Computed values

formula; system; functional; remark; result
the reaction MoO2I2* → MoO2I* + I* on Mo(111); -; harmonic transition-state theory on r2SCAN+rVV10//rev-vdW-DF2; "the same calculation in rev-vdW-DF2 missed its lab check on barriers; it probably has a faster way to split"; log10 γ at 300 °C, γ = reaction probability per gas-surface collision 0.0
reaction Rh(acac)(cod)* → Rh(acac)* + cod* on Rh(111) precovered with 7.6 O per nm²; 1.57 nm² cell, acac: acetylacetonate, cod: 1,5-cyclooctadiene; harmonic transition-state theory on RPBE//rev-vdW-DF2; "the layer has a lower arrangement that the search missed; the layer rearranges into a higher form than its reference, and a lower one may exist; the search may have missed a lower arrangement of the layer; only an estimate, as no saddle converged; may be too fast, as any rise to the separated fragments isn't counted"; log10(reaction probability per collision from the gas) at 300 °C, site blocking by the layer ignored -25.9
reaction Ir(EtCp)(cod)* → Ir(cyclo[CCH2CH2CHCHCH2CH2CH])(EtCp)* + H* on Ir(211) precovered with 7.7 CO per nm²; 1.82 nm² cell, cod: 1,5-cyclooctadiene; harmonic transition-state theory on r2SCAN+rVV10//rev-vdW-DF2; "the same calculation in rev-vdW-DF2 missed its lab check on clean surfaces' barriers; the barrier may be too high, as the path starts above the reactants' lowest state; any barrier to entering the layer is left out; may be too fast, as any rise to the separated fragments isn't counted"; log10(reaction probability per collision from the gas) at 300 °C, site blocking by the layer ignored -0.4
reaction Ru(CH2CHCH2)2(cod)* → Ru(cyclo[CCH2CH2CHCHCH2CH2CH])(CH2CHCH2)2* + H* on Ru(0001) precovered with 7.5 O per nm²; 1.59 nm² cell, cod: 1,5-cyclooctadiene; harmonic transition-state theory on r2SCAN+rVV10//rev-vdW-DF2; "the same calculation in rev-vdW-DF2 missed its lab check on clean surfaces' barriers; the barrier may be too high, as the path starts above the reactants' lowest state; any barrier to entering the layer is left out; may be too fast, as any rise to the separated fragments isn't counted"; log10(reaction probability per collision from the gas) at 300 °C, site blocking by the layer ignored -0.2